Simulation summary

MoGeSi [No. 63], shear strain of +3.38% between the [100] and [010] directions / PBE / avg. NN distance r_NN: 2.630 Å / shortest Ge nearest-neighbour distance: 2.626 Å / distance from germanium to the furthest atom in its first coordination sphere: 2.754 Å